Computed values

Calculations on a (10-11)-oriented surface of HfTiCr2Ge2 [P-62m, no. 189] with DFT-r2SCAN yield a surface formation energy of 1.92 J/m2.
Calculations on Sr5Be10Sc4O21 [Imm2] with DFT-r2SCAN yield an atomic volume of 10.8 Å3/atom.